formula  space group  case  method  remark  specific surface energy [J/m²]
Ni4DySi(100) surface  Cmmm, orthorhombic  non-spin-polarized  r2SCAN meta-GGA  -  2.14
SnBaSb2(201) surface  Pnma, orthorhombic  -  r2SCAN+rVV10  perhaps lowered by a distortion  0.50
tetragonal double perovskite GaSr2SbO6(110) surface  -  -  r2SCAN+rVV10  -  1.56
Ti2Li4O5(010) surface  Cmmm, orthorhombic  -  r2SCAN meta-GGA  -  0.81
ScRh6P4  P-6  (20-21) surface  r2SCAN meta-GGA  -  1.51
Ga5FeMn4(102) surface  P4/mmm, tetragonal  -  r2SCAN meta-GGA  -  1.40
NiFe2B(031) surface  Pnma, orthorhombic  -  r2SCAN meta-GGA  -  2.49
IrTa8(10-11) surface  R-3, rhombohedral  -  r2SCAN+rVV10  -  3.30
Zn5Dy(21-32) surface  P6/mmm, hexagonal  -  r2SCAN meta-GGA  -  1.35
Ta2HfN(001) surface  P4/nmm, tetragonal  -  r2SCAN meta-GGA  -  2.01
CaSc2Te4  C2/m  (101) surface  r2SCAN+rVV10  -  0.48
Cr2B(103) surface  I4/mcm, tetragonal  non-spin-polarized  r2SCAN meta-GGA  -  3.93
Ni3Fe4(013) surface  P-1, triclinic  -  r2SCAN meta-GGA  -  2.30
Al2CuAgS4(102) surface  I-42m, tetragonal  -  r2SCAN meta-GGA  -  0.54
MgCaF4(210) surface  P21/c, monoclinic  -  r2SCAN meta-GGA  -  0.60
Bi6IrO12  R-3  (10-10) surface  GGA-PBEsol  -  0.43
Ir2GdSi2(104) surface  P4/nmm, tetragonal  -  r2SCAN+rVV10  -  2.13
SnHgCu2TeSe3(100) surface  Cm, monoclinic  -  r2SCAN+rVV10  -  0.47
Ga11S16(211) surface  P-4m2, tetragonal  -  r2SCAN meta-GGA  -  0.28
cyclododecasulfur (S)  -  (011) slab  r2SCAN+rVV10  -  0.12
Hf6CN2(10-10) surface  P-31m, trigonal  -  r2SCAN meta-GGA  -  2.21
InSc2N(0001) surface  P63/mmc, hexagonal  -  r2SCAN meta-GGA  -  1.61
CoTiO3  R-3  (10-14) surface  r2SCAN meta-GGA  -  0.98
CuNb2Si2(20-1) surface  C2/m, monoclinic  -  r2SCAN+rVV10  -  1.94
stannite-type FeCu2GeSe4(001) surface  -  -  r2SCAN meta-GGA  may be polar  0.78
Pt3Gd(111) surface  Pm-3m, cubic  -  r2SCAN meta-GGA  -  1.64
tetragonal perovskite TaNaO3(102) surface  -  -  r2SCAN meta-GGA  -  1.07
VLiP2O7(001) surface  P21, monoclinic  -  r2SCAN+rVV10  -  1.08
Ni7Ta3(010) surface  P-1, triclinic  non-spin-polarized  r2SCAN+rVV10  -  3.19
YSb3S6(10-2) surface  P21/m, monoclinic  -  r2SCAN+rVV10  -  0.30
Ga3AsTe2Se  Cm  (20-1) surface  r2SCAN+rVV10  -  0.56
CoFe4Nd(20-21) surface  P-6m2, hexagonal  -  r2SCAN meta-GGA  -  1.95